Calculated properties

| crystal | symmetry | case | theory | remark | result |
|---|---|---|---|---|---|
| cubic indium oxide | - | complex of Si on the In site and N on the O site, charge +3, spin 1/2, on the In site with 6 O at a mean 2.19 Å, about C1 symmetry, nucleus: In with 5 O at 2.09 to 2.31 Å, 3.56 Å from the atom with the most spin | HSE06 hybrid DFT | - | net spin on the atom (in its Voronoi cell) -0.001 electrons; net s spin on the atom (in its PAW sphere) -0.001 electrons; net p spin on the atom (in its PAW sphere) -0.001 electrons |
| Rh(CH₃C(O)CHC(CH₂)O)(C₂H₄)₂(ads) → Rh(C₂H₄)₂(ads) + CH₃C(O)CHC(CH₂)O(ads) on Rh(211) | - | - | harmonic transition-state theory on RPBE//rev-vdW-DF2 | a pose with a barely broken bond is lower | log10 of the backward rate constant in s⁻¹ (300 °C, per site at unit coverages) 1.6 |
| Ru(CO)₅ adsorbed on Ru/Si-terminated CsCl-type RuSi(110) | - | - | optB88-vdW//rev-vdW-DF2 | the same calculation in rev-vdW-DF2 missed its lab check on binding energies | harmonic free energy of adsorption at 10 Pa (200 °C) -0.60 eV; harmonic free energy of adsorption at 10 Pa (300 °C) -0.31 eV; harmonic free energy of adsorption at 10 Pa (400 °C) -0.03 eV |
| perovskite (SrTiO₃)_8 containing 3 substitutional Ba at Sr positions | - | Cm (No. 8), single SQS cell at zero stress, a ≤ b ≤ c in the pseudocubic setting | DFT-LDA | the same calculation in PBEsol on the r2SCAN+rVV10 structure missed its lab check | optical permittivity along a 6.35; optical permittivity along b 6.32; optical permittivity along c 6.32 |
| Ti at the Σ27 (115)[1-10] symmetric tilt grain boundary in fcc Cu | - | one solute atom per 1.00 nm² | r2SCAN meta-GGA | only its sign was checked against measurements | Rice-Wang change in the work of separation per solute atom (negative if embrittling) (solute at its most stable site on either fracture surface) 0.25 eV; change in the work of separation per area (solute at its most stable site on either fracture surface) 0.04 J/m² |
| I/Pt(111) with 7.5 I atoms nm⁻² adsorbed on the originally clean surface | - | removal of one surface atom as PtI2(g), 0.80 nm² supercell | RPBE//r2SCAN+rVV10 | not checked against measurements; a rebuilt layer, which a real surface needn't reach; an upper bound | removal energy (at the easiest site found, with any ligands taken from the surface) 1.54 eV |
| OH-terminated α-cristobalite SiO₂(101) with 4.9 single Si-OH groups per nm² | - | band of the N-C stretch of CH2 bonded to C and N (mixed with the N-C stretch of CH3 bonded to N; skeletal bend at Hf bonded to three N and two O; the higher in wavenumber of 2 such; one mode per cell) at the reacting site after the step O-H* + Hf(NEtMe)4 → O-Hf(NEtMe)3* + HNEtMe, 1.6 nm² surface cell | rev-vdW-DF2 | the product may have lower forms | mean length of the stretching bonds 1.465 Å |
| uncovered (111) face of iridium | - | Cl atom (in Cl2Ga; bonded to Ga, and to Ir of the surface) of reacted GaCl3 (split into Cl2Ga (on Ir) and Cl (on Ir)), areal coverage of 0.98 per square nanometer | r2SCAN ΔSCF on r2SCAN+rVV10 geometries | its lab check passed, but had no case like this; other products may be lower | core-level Cl 2p3/2 binding energy (from the Fermi level, calibrated to one measured line) 197.96 eV |
| *CH₂NH₂ → *CH₂NH + *H on Al₃Ti(110) (Al-terminated) | - | - | rev-vdW-DF2 | - | N-H distance in the transition state (breaking bond) 1.45 Å; magnitude of the transition state's imaginary frequency (rigid slab) 1218 cm-1; zero-point correction to the forward barrier -0.21 eV |
| reaction RuCl* → Ru* + Cl* on Al-terminated RuAl(100) precovered with 5.6 CH3 per nm² | - | supercell area of 1.07 nm² | RPBE//rev-vdW-DF2 | - | activation barrier from the adsorbed reactant 0.05 eV; reverse activation barrier from the separately adsorbed products 0.31 eV; energy of the transition state less that on the clean surface, both relative to the gas 0.47 eV |
| InGaZnO4 | P2/m | Os on Ga's site, with its cations ordered, net spin 2 μB at charge +3 and 1 μB at charge +2 | HSE06 hybrid DFT | the carrier changes its orbital on the way; such barriers missed their lab check, and real ones can be far lower | Marcus capture barrier (electron capture at charge +3) 0.27 eV; classical capture barrier from the configuration-coordinate curves (hole capture at charge +2) 0.00 eV; Marcus capture barrier (hole capture at charge +2) 0.00 eV |
| HfO2 | Pca21 | interstitial Si | HSE06 hybrid DFT | a lower state may be missing; the host's gap may be too narrow; this method missed its lab check | transition level above valence band (+4/+2) 3.87 eV; transition level below conduction band (+4/+2) 2.21 eV; transition level above valence band (+2/0) 4.51 eV; transition level below conduction band (+2/0) 1.57 eV; transition level above valence band (0/-2) 5.00 eV; transition level below conduction band (0/-2) 1.07 eV |
| formation of CH₃* and F* from CH₃F* on the Mo/N-terminated β-Mo₂N(001) slab | - | - | RPBE//rev-vdW-DF2 | - | activation barrier from the adsorbed reactant 0.89 eV; energy of the transition state relative to the gas-phase reactant 0.92 eV |
| Gd-doped m-Hf₀.₅Zr₀.₅O₂ (P21/c), 6.25 cat% Gd, with 1.56% compensating O vacancies | - | in-plane cell vectors of the polar phase's (001) plane scaled by +2% biaxial strain, own orientation of lowest energy, one special quasi-random Hf₁₅Zr₁₅Gd₂O₆₃ cell | r2SCAN meta-GGA | not checked against measurements | shortest edge of the pseudocubic cell 5.172 Å; middle edge of the pseudocubic cell 5.181 Å; longest edge of the pseudocubic cell 5.390 Å |
| *AlHCl → *AlH + *Cl over Co(0001) | - | - | harmonic transition-state theory on RPBE//rev-vdW-DF2 | the saddle is mainly another motion than the bond's breaking | log10 of the forward rate constant in s⁻¹ (200 °C) 11.9; log10 of the forward rate constant in s⁻¹ (300 °C) 12.0; log10 of the forward rate constant in s⁻¹ (400 °C) 12.0; log10 of the backward rate constant in s⁻¹ (300 °C, per site at unit coverages) 11.1 |
| NMe3 adsorbed on bare Ge(100), with buckled dimers (p(2×2)) | - | coverage 0.78 per nm², intact | r2SCAN+rVV10 | - | deformation energy of the surface 0.19 eV; deformation energy of the adsorbate 0.06 eV; interaction energy of the deformed adsorbate and surface -1.81 eV; nonlocal dispersion term of the adsorption energy -0.34 eV |